wurtzite GaN [P6_3mc], O(N)–F(i), charge +1, spin 1/2, about C1 symmetry, nucleus: Ga with 4 N at 1.94 to 1.95 Å, 1.95 Å from the atom with the most spin | HSE (remark: this charge is never the stable one) | ⁶⁹Ga quadrupolar coupling constant C_Q: 16.1 MHz | asymmetry parameter of the electric-field-gradient (EFG) tensor: 0.83 | Voronoi atomic spin population ρ: -0.007 electrons | site-projected net spin of s character (PAW sphere): -0.004 electrons | net p-electron spin within the atom's projector augmented-wave sphere: -0.010 electrons | d contribution to the site's PAW-sphere spin magnetisation: 0.004 electrons